[r²SCAN] (001)-oriented Mg4In4Sn surface in I4/mmm, no. 139, 4.4 Å thick film: density of states within about 0.2 eV of the Fermi energy = 0.464 states/eV per atom
[GGA-PBEsol] Co2GaGe in Fm-3m, (110) surface, 6.1 Å film: density of states within about 0.2 eV of the Fermi energy = 0.701 states/eV per atom, spin polarization near EF = -1.95 %, maximum local spin moment = 0.085 Bohr magnetons
[GGA-PBEsol] (110)-oriented VGaO3 surface in Cmcm, no. 63, 9.0 Å thick film (remark: not the ground state): density of states within about 0.2 eV of the Fermi energy = 0.270 states/eV per atom, spin polarization near EF = 72.95 %, maximum local spin moment = 1.291 Bohr magnetons
[rev-vdW-DF2] (100)-oriented LaIr2GaGe surface in P4/nmm, no. 129, 6.3 Å thick film: density of states within about 0.2 eV of the Fermi energy = 0.568 states/eV per atom
[LDA] La2PtGa in P2_1/m, no. 11: density of states within about 0.2 eV of the Fermi energy = 0.957 states/eV per atom
[r²SCAN] ScTiAg4 in P4/mmm: density of states within about 0.2 eV of the Fermi energy = 0.377 states/eV per atom, spin polarization near EF = 3.77 %, maximum local spin moment = 0.770 Bohr magnetons
[HSE03] ordered Mg0.6Zn0.4 in Immm, no. 71: density of states within about 0.2 eV of the Fermi energy = 0.279 states/eV per atom
[r2SCAN+D3(BJ)-ATM+SOC] (100)-oriented LaSc2Al2 surface in P4/mbm, no. 127, 17.0 Å thick film: density of states within about 0.2 eV of the Fermi energy = 0.913 states/eV per atom
[PBEsol+SOC] PrTiGe in P4/nmm, (100) surface, 4.0 Å film (remark: doubtful): density of states within about 0.2 eV of the Fermi energy = 3.222 states/eV per atom
[vdW-DF-cx] (100)-oriented BaAu2ZnIn surface in I-4m2, no. 119, 9.0 Å thick film: density of states within about 0.2 eV of the Fermi energy = 0.446 states/eV per atom
[BEEF-vdW] MoRuGe4 in P21/m, (010) surface, 3.5 Å film: density of states within about 0.2 eV of the Fermi energy = 0.922 states/eV per atom
[GGA-PBEsol] (11-20)-oriented Ti2AlC surface in R3m, no. 160, 9.1 Å thick film: density of states within about 0.2 eV of the Fermi energy = 0.762 states/eV per atom